First-principles data

elementary step ZnCl2* → ZnCl* + Cl* on Zn-covered Rh(111) with 11.9 preadsorbed Zn atoms per nm², surface cell area 1.01 nm² by rev-vdW-DF2 (remark: this method missed its lab check on clean surfaces' barriers; the surface itself rearranges; the layer rearranges into a higher form than its reference, and a lower one may exist) -> Ea of the reverse step, with the products adsorbed apart as the reference 0.11 eV
elementary step SiH4* → SiH3* + H* on Br-covered Mo(110) with 6.2 preadsorbed Br atoms per nm², surface cell area 1.12 nm² by RPBE//rev-vdW-DF2 (remark: an adsorbed state may be short-lived) -> Ea of the reverse step, with the products adsorbed apart as the reference 0.88 eV
elementary step RuO3* → RuO2* + O* on Si-covered Ru(0001) with 15.7 preadsorbed Si atoms per nm², surface cell area 1.02 nm² by rev-vdW-DF2 (remark: this method missed its lab check on clean surfaces' barriers; the barrier may be far too high, as the path may not begin at the reactant's lowest pose; the layer is metastable; only an estimate, as no saddle converged) -> Ea of the reverse step, with the products adsorbed apart as the reference 1.44 eV, transition-state level on the energy profile, with the gas-phase reactant as zero -5.54 eV, transition-state destabilisation relative to the clean surface, both energies referenced to the gas (positive = less stable) -0.96 eV